Calculated properties

Crystal; Space group; Case; Method; Remark; Result; expt.
Ti2CSn MAX phase; -; -; PBEsol; -; density of states within about 0.4 eV of the Fermi level 0.478 states/eV per atom; -
TiNiSi2; Pmmn; (0 0 1) face, 4.8 Å thick film; PBEsol; -; density of states within about 0.2 eV of the Fermi level 0.581 states/eV per atom; -
InAlPSb; R3m; Ge substituting for P, 1/7 substitution; PBE; doubtful; substitution energy 1.25 eV; -
Co3NiSi8; Pm-3m; neutral Si vacancy, 24-atom cell, from the pure elements; PET-OMat-S (machine-learned potential); -; defect formation energy 2.09 eV; -
rock salt PbTe; Fm-3m; (1 1 0) face, 11.4 Å thick film; PBEsol; -; ionization potential 4.55 eV; PbTe (Fm-3m): ionisation energy = 5 eV (photoemission threshold)
Ba2NbTiO6; P4/mmm; neutral Ba vacancy, calculated in a cell of 30 atoms; vdW-DF-cx; -; density of states within about 0.4 eV of the Fermi level 0.111 states/eV per atom; -
In3Ga2P2As3; R3m; (11-20) face, 4.1 Å thick film; PET-OMat-S (machine-learned potential); -; surface energy 0.39 J/m²; -
ordered W0.75Mo0.25Te2; P-6m2; -; rVV10; -; "theoretical widest gap near the Fermi level 0.749 eV; theoretical gap between filled and empty levels 0.749 eV"; -